{"formula": "GeGa2Te4", "sg": "R-3m, rhombohedral", "case": "+2.4% (0001) biaxial strain", "xc": "rev-vdW-DF2", "out-of-plane strain ε⊥ for the (0001) orientation [%]": -4.291}
{"formula": "In2Ga3Sb5", "sg": "R3m", "xc": "GGA-PBEsol", "calculated density [g cm⁻³]": 5.611, "mean nearest-neighbour (NN) spacing [Å]": 2.692, "lattice parameter a [Å]": 4.441, "unit-cell edge length c [Å]": 54.47, "average distance from the Sb site to its 4 nearest neighbors [Å]": 2.722}